- CuIn3Sb2Te2 (P-4m2, no. 115), -3% uniaxial strain along [100]: DFT (LDA) cell volume per atom 30.8 Å^3/atom
- BaMg3O4 (Pm-3m, no. 221): DFT-PBEsol cell volume per atom 13.4 Å^3/atom
- Cd3ZnTe4 (Amm2, no. 38): DFT-HSE06 cell volume per atom 33.7 Å^3/atom
- CdSc2ZrO (P4/mmm): HISS cell volume per atom 17.4 Å^3/atom
- Ag2CdGeS3Se (Cm, no. 8): HSE12s cell volume per atom 24.1 Å^3/atom
- BaSe2S (Cc, no. 9): DFT-PBEsol cell volume per atom 30.7 Å^3/atom
- MgZn2O3 (I-4m2): PET-OMat-S (machine-learned potential) cell volume per atom 12.3 Å^3/atom
- Rh2CuAl3 (P4/mmm, no. 123): PET-OMAD-S (machine-learned potential) cell volume per atom 13.0 Å^3/atom
- YNi3Zn2 (P6/mmm, no. 191): r2SCAN+rVV10 cell volume per atom 14.2 Å^3/atom
- Bi2TeS3 (P1, no. 1): DFT-r2SCAN cell volume per atom 30.9 Å^3/atom
- SrCo3O4 (P4/mmm, no. 123): DFT-PBEsol cell volume per atom 12.7 Å^3/atom
- BaCa2Br6 (P-31m, no. 162), +2.4% uniaxial strain along [0001]: DFT-PBEsol cell volume per atom 35.9 Å^3/atom
- InGeO3 (P-31m, no. 162): PBE0-1/3 cell volume per atom 14.4 Å^3/atom
- SnGe3Si6 (I-4m2, no. 119), -3% uniaxial strain along [110]: DFT-PBEsol cell volume per atom 21.8 Å^3/atom
- hafnium disulfide (R-3m, no. 166), at 1 GPa: r2SCAN+D3(BJ) cell volume per atom 22.0 Å^3/atom
- K2NaLiSSe (Pmm2, no. 25), +0.5% biaxial strain in the (100) plane: DFT-PBEsol cell volume per atom 25.0 Å^3/atom